When an isolated [10-10] nanowire with a diameter of 0.61 nm, made of Ni2Al3 (P-3m1) (15 atoms per unit cell, composition Al9Ni6, T = 300 K, transport along the wire axis, projected onto atomic spheres) is calculated with r²SCAN, the fraction of the ballistic conductance carried by undercoordinated atoms is 98.0 %.
We ran PBEsol (partly with r²SCAN force constants) + T-matrix and Boltzmann transport on a Zr-for-Zn substitution in ZnInGaO4 (R3m) (modeled as ordered, q = +2 defects at 1E20/cm³, no phonon scattering by electrons or holes) (remark: the same calculation in r2SCAN missed its lab check on dopants that give free carriers; the defect's scattering is probably a little low; the real, disordered material conducts heat much less well) and found that its average phonon-defect scattering rate at 0.5 THz is 0.016 ns⁻¹ and its average phonon-defect scattering rate at 1.5 THz is 1.9 ns⁻¹.
When gaseous RuF(CO)4 (name: tetracarbonylfluororuthenium) is calculated with G0W0@ωB97X-D3(BJ)//ωB97X-D3(BJ) (remark: not checked against measurements), the IE of occupied level 1, numbered from the top with degenerate levels merged is 7.9 eV, the IE of occupied level 2, numbered from the top with degenerate levels merged is 9.7 eV, the IE of occupied level 3, numbered from the top with degenerate levels merged is 10.0 eV, the IE of occupied level 4, numbered from the top with degenerate levels merged is 10.2 eV, the IE of occupied level 5, numbered from the top with degenerate levels merged is 10.4 eV and the IE of occupied level 6, numbered from the top with degenerate levels merged is 10.6 eV.
We ran RPBE on r²SCAN+rVV10 geometries on a short-circuited Ru(0001)/ZrO2(111)/Ru(0001) capacitor with a polar Pca2_1 film (6 cation planes thick, hcp Ru strained to fit the film, abrupt single-domain model, polarization counted from cubic fluorite, with 1 O removed for each outermost cation at its top interface, at the top electrode) (remark: the same calculation in r2SCAN+rVV10 missed its lab check; includes any change in the interface's bonding) and found that its switching-induced shift of the electron injection barrier (P away from minus toward the electrode) is 0.19 eV.